DFT results

Q: What does DFT-PBE give for Te(I) (site 1 of 2) in Sc8P3I3 (space group P-1, No. 2) (1 in every 6 substituted)?
A: The ΔE_sub is -1.09 eV.

Task: estimate the r2SCAN+rVV10 result for a neutral C-on-Ge antisite in Pb3SiGe2C6 (space group P31m) (36-atom cell, from the pure elements) (remark: doubtful: it includes the strain energy of another functional's geometry).
Answer: defect formation energy 5.06 eV